Computed values

Ti$_{3}$Nb$_{2}$Ru$_{5}$ (No. 10) was studied in AM05+SOC, where its electronic density of states near the Fermi level (within about 0.4 eV) equals 0.830 states/eV per atom.